Computed values

H-terminated Si(100)-(2×1), one H per dimer atom, etch step (*Si)2(*SiH)SiH + H2O(g) + NH3(g) → (*Si)2(*SiH)Si(OH) + H2(g) + NH3(g) (H2O replacing H, with NH3 as the proton's relay), 1.18 nm² cell / rev-vdW-DF2//r2SCAN+rVV10 (remark: r2SCAN+rVV10 missed its lab check on barriers; the saddle may be that of another motion) / intrinsic activation energy (relative to the adsorbed reactant): 0.64 eV / transition-state energy relative to the separated reactants: 0.02 eV / E_a,rev (from the adsorbed products): 0.95 eV / highest overall barrier between any state and a later state, with the desorption step counted: 0.67 eV
single-silanol-terminated (101) surface of α-cristobalite SiO2 with a hydroxyl density of 4.9 nm⁻², etch step (*O)2SnF2 + HF(g) → (*O)SnF3···*OH (HF adding across the Sn-O back bond; once the site has reacted with 1 HF; Sn in place of the reacting Si atom; the site also has a dative bond to *OH), 1.63 nm² cell / rev-vdW-DF2//r2SCAN+rVV10 (remark: r2SCAN+rVV10 missed its lab check on barriers) / energy barrier from the adsorbed reactants to the transition state: 0.20 eV / transition-state energy relative to the separated reactants: -0.31 eV / reverse activation energy: 0.34 eV